Calculated properties

Formula  Space group  System  Method  Remark  Result
adsorbate-free Cu(111)  -  one impact of a neutral 5 eV Cl atom, perpendicular impact on a slab at 0 K, lateral offsets of 0.71 and 1.90 Å from two uppermost Cu atoms, depth positive below the highest host atom and negative above  r2SCAN molecular dynamics  one trajectory, not a mean  depth of the projectile (at 70.9 fs) -1.79 Å; depth of the projectile (at 87.8 fs) -2.17 Å; depth of the projectile (at 166.3 fs) -2.34 Å; depth of the projectile (at 261.7 fs) -1.81 Å; depth of the projectile (at 382.4 fs) -1.77 Å; depth of the projectile (at 495.4 fs) -2.37 Å
monoclinic ZrO2  -  complex of O-site C and Zr-site Ge, lowest-energy structure taken separately for each charge  r²SCAN  not checked against measurements  lowest principal value of the elastic dipole (positive if it expands the crystal) (charge +4, Fermi level at the valence band top) -4.1 eV; middle principal value of the elastic dipole (positive if it expands the crystal) (charge +4, Fermi level at the valence band top) 10.7 eV; highest principal value of the elastic dipole (positive if it expands the crystal) (charge +4, Fermi level at the valence band top) 20.1 eV
adsorbate-free β-Si3N4(0001) surface  -  band of the antisymmetric deformation of CH3 bonded to N (4 modes per cell) at the reacting site after the step SiMe3(NMe2) → SiMe3* + NMe2*, in-plane cell area of 1.5 nm²  rev-vdW-DF2  such values missed their lab check in r2SCAN+rVV10; the product may have lower forms  harmonic wavenumber (intensity-weighted mean) 1445 cm-1
Mo  Im-3m  ordered alloy with Ca on 1 of 16 Mo sites, neutral Mo15Ca cell of symmetry Pm-3m, in tension along [100], other stresses relaxed  r²SCAN  -  transverse strain (along [010], at 15% tensile strain) -4.0 %
gaseous TiCl(OMe)2  -  name: chlorodimethoxotitanium  binary-encounter-Bethe (BEB) theory on Hartree-Fock orbitals with an ωB97M-V threshold  not checked against measurements  total electron-impact ionization cross section at 8 eV 0.0102 Å²; total electron-impact ionization cross section at 10 eV 0.134 Å²; total electron-impact ionization cross section at 12 eV 0.278 Å²; total electron-impact ionization cross section at 15 eV 1.73 Å²; total electron-impact ionization cross section at 20 eV 4.70 Å²; total electron-impact ionization cross section at 30 eV 9.35 Å²
system of one O atom and an unsupported 1H-WSe2 monolayer with one vacant Se site in its upper face  -  where it lands from below  HSE06-D3(BJ) on r2SCAN+rVV10 geometries  -  theoretical gap between the filled and empty levels at Γ (in a periodic sheet of 80 atoms) 1.66 eV
amorphous InGaZnO4 of low density (4.75 g/cm³)  -  O atom (bonded to 1 In, 1 Ga and 1 Zn; 3.67 Å from the defect) at interstitial H (charge +1; as a hydroxyl; nearest metals Ga at 2.4 Å, Zn at 2.6 Å, In at 2.7 Å, Ga at 3.2 Å and Zn at 3.3 Å)  r²SCAN  not checked against measurements; a learned potential made the glass; includes a lasting rearrangement of the glass; without the cell's charged background, about 0.2 eV higher per unit of positive charge; with the core hole its sign may differ  initial-state O 1s binding-energy shift (relative to its element's mean in the defect-free film) -0.35 eV; initial-state O 1s binding-energy shift (relative to the same atom without the defect) -0.33 eV
a-SiO2 surface at a coverage of 4.1 OH/nm²  -  band of the Si-O stretch of O bonded to Hf and Si (mixed with the Si-O stretch of OH bonded to Si; the higher in wavenumber of 2 such; one mode per cell) at the reacting site after the step O-H* + O-Hf(C5H5)(NMe2)2* → (O)2Hf(C5H5)(NMe2)* + HNMe2 (earlier: HfCp(NMe2)3 binds at O-H and loses NMe2 as HNMe2), in-plane cell area of 1.5 nm²  GGA-PBEsol  one small patch, and a learned potential made the glass; the product may have lower forms  mean length of the stretching bonds 1.629 Å
Al3YN4  Cm, No. 8  Y-site Rh, ordered alloy  r²SCAN  this charge state isn't settled  Bader charge of the Rh atom (defect charge 0) 0.72 e; Bader charge of the Rh atom (defect charge -2) 0.20 e
gaseous Co(CF3)(CO)3  -  name: tricarbonyl(trifluoromethyl)cobalt  B2GP-PLYP-D3(BJ)//ωB97X-D3(BJ)  not checked against measurements; spin-contaminated  anion vertical detachment energy 2.59 eV
H-adsorbed ZrN(100) (θ = 4.8 H/nm², initially adsorbate-free surface)  -  surface area of 0.84 nm² per cell  r2SCAN+rVV10  a rebuilt layer, which a real surface needn't reach; from a provisional projection  mean H-Zr ICOHP (added H bonded to 2 Zr) -2.02 eV; mean H-Zr bond order ICOBI (added H bonded to 2 Zr) 0.38
monoclinic HfO2  P21/c, No. 14  complex of O-site N and O-site N, O sites: CN = 3 to Hf, d_avg = 2.08 Å, and CN = 3 to Hf, d_avg = 2.08 Å, M = 1 μB (q = +3), 2 μB (q = +2), metastable at q = +2  r²SCAN  it has rearranged away from the named sites; such values missed their lab check  emission width at 0 K (electron capture at charge +3) 0.53 eV
free sheet of graphene  -  one impact of a neutral 25 eV Ne atom, incident along the normal, aimed at a point 0.1 Å from the highest C atom, on a line that passes 0.10 Å from C at the top and 1.36 Å from C at the top, slab at 0 K, depths below the host's highest atom, negative above it  r2SCAN molecular dynamics  one trajectory, not a mean  distance from the projectile to its nearest atom (at 0.8 fs) 2.92 Å; distance from the projectile to its nearest atom (at 5 fs) 2.28 Å; distance from the projectile to its nearest atom (at 9.3 fs) 1.66 Å; distance from the projectile to its nearest atom (at 14.7 fs) 1.18 Å; distance from the projectile to its nearest atom (at 15.8 fs) 1.18 Å; distance from the projectile to its nearest atom (at 35.3 fs) 2.70 Å
cubic Sc2O3  -  complex of Sc-site Al and Sc-site Zr, charge 0, C1 symmetry, atom: the defect's Al, with 6 O as neighbours  r²SCAN  -  single-atom (Einstein) wavenumber (stiffest axis, with all other atoms held) 423 cm-1; single-atom (Einstein) wavenumber (middle axis, with all other atoms held) 369 cm-1; single-atom (Einstein) wavenumber (softest axis, with all other atoms held) 335 cm-1
BN  F-43m, No. 216  complex of N-site C and B-site Mg, charge -1, spin 1/2, about C3v symmetry, nucleus: N with 3 B at 1.50 Å and 1 Mg at 1.83 Å, 3.04 Å from the atom with the most spin, mean of 3 alike  r2SCAN on HSE06 geometries  -  quadrupole coupling eQVzz/h of ¹⁴N -3.43 MHz; net spin on the atom (in its Voronoi cell) 0.013 electrons
H-decorated V_O near the interface between the (100) face of orthorhombic Hf0.5Zr0.5O2 and amorphous Al2O3  -  0.7 Å into the a-Al2O3 from interface 1  HSE  one site in one model; the passivant doesn't stay bonded at the defect; this method missed its lab check  isotropic Hf-177 hyperfine coupling of the atom with the most spin (charge state +2) 141.9 MHz
hydroxylated MgO(111), with 13.1 bridging OH per nm²  -  band of the antisymmetric deformation of CH3 bonded to N (12 modes per cell) at the reacting site after the step O-H* + Hf(NMe2)4 → O-Hf(NMe2)3* + HNMe2, 0.9 nm² cell  GGA-PBEsol  not checked against measurements; the product may have lower forms; rough, from few k-points  infrared intensity (per cell, summed over both in-plane directions) 92 km/mol
wz-AlN:Ga,Y with 16.7% Ga and 16.7% Y as percentages of all cation sites  -  stress-free, single Al32Ga8Y8N48 special quasirandom structure, collective polarization reversal through the hexagonal-BN-like intermediate  HSE06 on r2SCAN+rVV10 geometries  -  theoretical band gap (at the transition state) 3.25 eV
the reaction HCl* → Cl* + H* on Si-terminated CoSi2(111) precovered with 5.4 N per nm²  -  1.12 nm² cell  optB88-vdW//rev-vdW-DF2  the same calculation in rev-vdW-DF2 missed its lab check on clean surfaces' barriers; the surface itself rearranges; the layer rearranges into a lower form than its reference; an adsorbed state may be short-lived; only a state on top of the layer, and a chemisorbed one may have been missed; counts from the reactant's rearranged layer; may include a further rebuilding of the surface; the layer is metastable  activation barrier from the adsorbed reactant 0.23 eV
AlRh  Pm-3m, No. 221  P_i migration  r2SCAN + harmonic transition-state theory  not checked against measurements; the small cell strains the interstitial, raising its energy; the small cell strains the saddle, raising its energy; most of the impurity would be trapped at vacancies, so a measured diffusivity would be lower  log10 of the diffusivity in m²/s (100 °C) -14.8; log10 of the diffusivity in m²/s (400 °C) -11.3; log10 of the diffusivity in m²/s (800 °C) -9.6; activation energy of diffusion (Arrhenius slope at 400 °C) 0.59 eV; log10 of the diffusion prefactor D0 in m²/s (400 °C) -6.9
amorphous indium gallium oxide with an atomic In:Ga ratio of 1:5  -  Ga atom (bonded to 4 O; 2.55 Å from the defect) at interstitial H (charge +1; as a hydroxyl; nearest metals Ga at 2.3 Å, Ga at 2.5 Å, Ga at 2.6 Å, Ga at 2.7 Å and Ga at 2.9 Å)  LAK on r2SCAN geometries  such values missed their lab check; a learned potential made the glass  quadrupole coupling C_Q of ⁷¹Ga 8.2 MHz
N vacancy close to the Si(111)/Si3N4 interface  -  z = 2.4 Å into a-Si3N4 (z = 0 at interface 1), bonding neighbors: 3 Si  HSE  one site in one model; one charge is only metastable; this method missed its lab check  transition level above valence band of Si (+1/0) 2.64 eV; transition level below conduction band of Si (+1/0) -1.52 eV; transition level above valence band of amorphous Si3N4 (+1/0) 4.13 eV; transition level below conduction band of amorphous Si3N4 (+1/0) 0.32 eV
CH2C(CH)CH* fragmentation step giving CH2CCH* + CH* on a RuAl(110) slab with an Al/Ru mixed termination  -  -  optB88-vdW//rev-vdW-DF2  the same calculation in rev-vdW-DF2 missed its lab check  activation barrier from the adsorbed reactant 0.24 eV
amorphous indium zinc oxide with an atomic In:Zn ratio of 2:1  -  O atom (bonded to 4 In; 3.00 Å from the defect) at interstitial H (charge -1; as H on metal; nearest metals Zn at 2.0 Å, In at 2.0 Å, Zn at 2.0 Å, Zn at 2.3 Å and Zn at 3.1 Å)  LAK on r2SCAN geometries  such values missed their lab check; a learned potential made the glass; it may ionize in a larger cell; usually not the lowest form at this charge  quadrupole coupling C_Q of ¹⁷O 1.92 MHz
CF2 adsorbed on bare 4H-SiC(11-20)  -  coverage 0.93 per nm², intact  HSE06-D3//r2SCAN+rVV10  the same calculation in r2SCAN+rVV10 missed its lab check; at best metastable, as a reacted form is lower in r2SCAN+rVV10  adsorption energy (negative if bound) -3.06 eV
antiparallel bilayer of CdI2-type ZnCl2 on GaS sliding from AbbA BaC to AbbA CbA stacking  -  atomic planes listed from the bottom, A/B/C for anions, layers strained to share one in-plane unit cell  HSE06-D3(BJ) on r2SCAN+rVV10 geometries  not checked against measurements  change in the electrostatic potential step (vacuum above minus below) 9.9 mV; switchable 2D polarization (half the magnitude of the change in the vertical dipole per area) 0.044 pC/m
ScAl3  Pm-3m, No. 221  Ni substituting for Al at the (111) coherent twin boundary, mirror-type twin boundary  r2SCAN (VASP)  not checked against measurements  segregation energy (on the site nearest the fault plane, negative if bound) -0.170 eV; change in the fault energy per 1% of sites (of the Al sites, estimated for a dilute random solution) 0.4 mJ/m²
reaction Rh(EtCp)(cod)* + H* → Rh(cod)* + EtCpH* on Rh(100)  -  EtCpH: 1-ethylcyclopentadiene, cod: 1,5-cyclooctadiene  harmonic transition-state theory on r2SCAN+rVV10//rev-vdW-DF2  the same calculation in rev-vdW-DF2 missed its lab check on barriers; may include the slab's own magnetism; the program warned about an electronic state; only an estimate, as no saddle converged  log10 of the backward rate constant in s⁻¹ (300 °C, per site at unit coverages) -10.1
bare Ru(0001) slab  -  Br atom (bonded to Si, and to Ru of the surface; one of 3 alike) of intact adsorbed SiBr4, adsorbed at an areal density of 0.99/nm²  RPBE ΔSCF on r2SCAN+rVV10 geometries  not checked against measurements; at best metastable, as a reacted form is lower  core-level Br 3d5/2 binding-energy shift (relative to Br bonded to Si in gaseous SiBr4, after adding the adsorbate-free surface's work function) -1.44 eV
GaS monolayer, free-standing, with one top-side S point vacancy and one Ca atom  -  adsorption site on approach from below  r2SCAN+rVV10  -  Bader charge of Ca 1.53 e; Hirshfeld moment of Ca 0.00 μB; net spin moment 0.0 μB; shortest Ca-S distance 2.60 Å
Ga2O3 in the amorphous state  -  hydroxyl's O at interstitial H (charge +1)  LAK with a full core hole on r2SCAN geometries  such values missed their lab check; a learned potential made the glass; some sites include a lasting rearrangement of the glass  centroid of the O K-edge absorption (over 528 to 548 eV, with 1 eV broadening, calibrated to ZnO's measured peak, mean over 31 sites) 539.70 eV; centroid of the O K-edge absorption (over 528 to 548 eV, with 1 eV broadening, calibrated to ZnO's measured peak, lowest of 31 sites) 539.11 eV; centroid of the O K-edge absorption (over 528 to 548 eV, with 1 eV broadening, calibrated to ZnO's measured peak, highest of 31 sites) 540.19 eV; scatter (1σ) of the centroid of the O K-edge absorption (over 31 sites) 0.26 eV; centroid of the O K-edge absorption (over 528 to 548 eV, with 1 eV broadening, calibrated to ZnO's measured peak, mean over the 26 sites where it's bonded to 2 Ga) 539.69 eV; centroid of the O K-edge absorption (over 528 to 548 eV, with 1 eV broadening, calibrated to ZnO's measured peak, mean over the 5 sites where it's bonded to 3 Ga) 539.73 eV
gaseous GaH(OH)2  -  name: hydridodihydroxogallium  binary-encounter-Bethe (BEB) theory on G0W0 levels//ωB97X-D3(BJ)  not checked against measurements  electron energy at the peak of the ionization cross section 92 eV